Simulation summary

r2SCAN+rVV10 run on Ca-substituted polar orthorhombic Hf₀.₅Zr₀.₅O₂ with Ca on 3.12% of cation sites and 1.56% of the O sites vacant to compensate it, film orientation (001), +2% biaxial strain, Zr₁₆Hf₁₅CaO₆₃ simulation cell, one quasi-random structure finished: Q_Bader(Ca), mean = 1.59 e, Q_Bader(Hf), mean = 2.73 e, Q_Bader(Zr), mean = 2.69 e, Q_Bader(O), mean = -1.36 e